Crystal; Symmetry; Theory; Bulk modulus B_0 [GPa]
EuAu; Pnma; r2SCAN; 52
Ti4Co2Ni3; C2/m; r2SCAN; 160
AlSiCN; P3m1; r2SCAN; 217
Y2RhGa; P2_1/m; r2SCAN; 80
PdAg4Au4; I4/mmm; r2SCAN; 134
Ba3Rh4In4; I-43m; r2SCAN; 71
HfZr2Zn2; P4/mbm; r2SCAN; 111
ordered W0.875Mo0.125; Im-3m; r2SCAN; 314
Ca2Rh4GeSb3; P-4m2; r2SCAN; 113
Nb2Co3Ir3; Pm; r2SCAN; 247
Cu2Au3; Immm; r2SCAN; 154
Pr3TiSb5; P6_3/mcm; r2SCAN+rVV10; 69
IrTe6Br3; R-3c; r2SCAN+rVV10; 24
Ba2Ag2ZnO2Se2; I4/mmm; r2SCAN; 68
As2TeSe6; C2/m; r2SCAN+rVV10; 38
ScCo2P2; I4/mmm; r2SCAN; 177
Sr2NiPtAl4; Amm2; r2SCAN; 62
Y12Ni6Zn; Im-3; r2SCAN; 56
Fe3OF5; Cmmm; r2SCAN+U; 123
C20H18N2O6; P-1; r2SCAN+rVV10; 14
Zr5TiCo6; C2/m; r2SCAN; 136
Y2AgZn7; P-4m2; r2SCAN; 85
LaNi3AuGa; P2/m; r2SCAN; 132
LaMgPtGe2; I-4m2; r2SCAN; 100
SrPd2Al; Pmmn; r2SCAN; 60
PbSn3Te4; Pm-3m; r2SCAN+rVV10; 46
SrRhSn2; Cmcm; r2SCAN; 62
CsBaNbS4; P2_1/m; r2SCAN+rVV10; 12
InAlSe3; P61; r2SCAN+rVV10; 33
Ca6AuZn; I4/mmm; r2SCAN; 26
BaSr2MgSi2O8; P-3m1; r2SCAN; 110
Y2Au3Al6; P-62m; r2SCAN; 100